When Ce2K3Se6Ti (C2/m) is calculated with r2SCAN+rVV10, the enthalpy of formation is -1.79 eV/atom. We ran r²SCAN on Ir2Ti3Zn (P4/mmm) and found that its enthalpy of formation is -0.67 eV/atom. We ran r2SCAN+U on AlCr2O6Sc (R3) and found that its enthalpy of formation is -2.98 eV/atom. We ran r²SCAN on GaGe4La2Zn3 (P-4m2) and found that its enthalpy of formation is -0.47 eV/atom. When K3LiO8Se2 (P-3m1) is calculated with r²SCAN, the enthalpy of formation is -1.53 eV/atom. When CaFeLa2Y (P4/mmm) is calculated with r²SCAN, the enthalpy of formation is 0.17 eV/atom. We ran r2SCAN+rVV10 on HgK2SnTe4 (I-42m) and found that its enthalpy of formation is -0.69 eV/atom. We ran r²SCAN on As4CaCu8 (I4/m) and found that its enthalpy of formation is -0.21 eV/atom. When LiNdSn (P63mc) is calculated with r²SCAN, the enthalpy of formation is -0.77 eV/atom. We ran r2SCAN+rVV10 on S5Tl5U (C2/m) and found that its enthalpy of formation is -0.78 eV/atom. We ran r2SCAN+rVV10 on trifluorosulfonium tetrafluoroborate (Pnma) and found that its enthalpy of formation is -2.39 eV/atom. Measurements on (SF3)(BF4) (phase not stated) find a formation enthalpy of -2025 kJ/mol (298 K). We ran r²SCAN on Ge2Rh (I4/mcm) and found that its enthalpy of formation is -0.25 eV/atom. We ran r²SCAN on BaCs2Nb2O7 (C2/m) and found that its enthalpy of formation is -2.83 eV/atom. We ran r2SCAN+rVV10 on IrLa4PSe2 (P2/m) and found that its enthalpy of formation is -1.78 eV/atom. When Ag3La2MgSn4 (P-4m2) is calculated with r²SCAN, the enthalpy of formation is -0.49 eV/atom. When IrZr (P21/m) is calculated with r²SCAN, the enthalpy of formation is -0.94 eV/atom. We ran r2SCAN+rVV10 on C31H32BrN3O3 (P1) and found that its enthalpy of formation is -0.10 eV/atom. We ran r2SCAN+rVV10 on Br4ClH3K8 (R-3m) and found that its enthalpy of formation is -1.36 eV/atom. We ran r2SCAN+rVV10 on Au2Br8Cd (C2/c) and found that its enthalpy of formation is -0.41 eV/atom. We ran r2SCAN+rVV10 on BeCl2H6N2 (P21/c) and found that its enthalpy of formation is -0.90 eV/atom. In the lab, BeCl2H6N2 (phase not stated) shows a formation enthalpy of -843.9 kJ/mol (298.15 K). When C4H6N6O6 (P-1) is calculated with r2SCAN+rVV10, the enthalpy of formation is -0.28 eV/atom. When NpRb4S8Sm3 (R-3m) is calculated with r2SCAN+rVV10, the enthalpy of formation is -2.10 eV/atom. When Cl6K2Rh (Fm-3m) is calculated with r2SCAN+rVV10, the enthalpy of formation is -1.50 eV/atom. We ran r2SCAN+rVV10 on BaMnS4Sn (Fdd2) and found that its enthalpy of formation is -1.29 eV/atom. We ran r²SCAN on MnCo2Pt9 (P4/mmm) and found that its enthalpy of formation is -0.26 eV/atom. We ran r²SCAN on Ba5(PO4)3Cl (P63/m) and found that its enthalpy of formation is -3.15 eV/atom. When Au2CaSi2 (P4/nmm) is calculated with r²SCAN, the enthalpy of formation is -0.47 eV/atom. When AlAu4Ge3La2 (P-4m2) is calculated with r²SCAN, the enthalpy of formation is -0.71 eV/atom. When AgPd5Ti4 (P4/mmm) is calculated with r²SCAN, the enthalpy of formation is -0.48 eV/atom. We ran r²SCAN on Al3Pd3Y2Zr (Amm2) and found that its enthalpy of formation is -0.85 eV/atom. When Ca2GaRhO6 (P21/c) is calculated with r²SCAN, the enthalpy of formation is -2.12 eV/atom. We ran r²SCAN on NiScSe3Sr (Cmcm) and found that its enthalpy of formation is -1.62 eV/atom.